Computed values

monoclinic holmium(III) oxide (C2/m, #12) by HSE06 (remark: 4f levels left out) => computed band gap 5.63 eV; vs measured: Ho2O3 (Ia-3): band gap = 5.3 eV
erlichmanite (osmium disulfide) by r2SCAN => computed band gap 0.14 eV; vs measured: optical gap = 2.0 eV (pyrite, polycrystal)
monoclinic Br6GdK3 (P21/c, #14) by HSE06 => computed band gap 5.57 eV
orthorhombic Ga2S3SeZn (Pnma, #62) by HSE06+D3 => computed band gap 2.36 eV
tetragonal BH4In (P42/nmc, #137) by DD-r²SCANH with spin-orbit coupling => computed band gap 4.24 eV
orthorhombic Ac2PbS7Sc2 (Cmc21, #36) by r²SCAN+rVV10 => computed band gap 1.76 eV
tetragonal F12K8MgO3TaTl3 (I4mm, #107) by r2SCAN => computed band gap 2.60 eV
TbHoIn2O6 (Pmc21) by HSE06 (remark: 4f levels left out) => computed band gap 4.23 eV
trigonal N2PtZr2 (P-3m1, #164) by r2SCAN => computed band gap 0.00 eV
HfSi2P4 (R-3m) by HSE06 => computed band gap 0.00 eV
ZnBeSi2N4 (Pc) by HSE06 => computed band gap 6.08 eV
Sr2(CN2)F2 (Cmce) by HSE06 => computed band gap 5.20 eV
monoclinic Li4MgN6Zr3 (Cm, #8) by HSE06 => computed band gap 2.89 eV
cubic CrFeNa3O12V3 (Ia-3, #206) by HSE06 => computed band gap 3.11 eV
Hf3TaNi4InSn3 (P-4m2) by HSE06 => computed band gap 0.46 eV
α-quartz SiO2 (P3221) by DD-r²SCANH => computed band gap 10.52 eV; vs measured: band gap = 9.0 eV (quartz, approximate)
tetragonal BeTe4Zn3 (I-42m, #121) by G0W0 with spin-orbit coupling => computed band gap 2.82 eV
tetragonal Fe2Ir2Mg (P4/nmm, #129) by r2SCAN => computed band gap 0.00 eV
trigonal Bi2SSe2 (P-3c1, #165) by HSE06 => computed band gap 0.94 eV
triclinic Ca4FeMo2NiO12 (P-1, #2) by r²SCAN+U => computed band gap 0.91 eV
tetragonal zinc silicon nitride (I-42d, #122) by HSE06 => computed band gap 4.59 eV
tetragonal In2N7P3 (P-421m, #113) by HSE06 => computed band gap 2.92 eV
monoclinic HfO4Pa (P2/c, #13) by HSE06 => computed band gap 2.54 eV
monoclinic Cd3SSe2 (Cc, #9) by r²SCAN+rVV10 => computed band gap 1.16 eV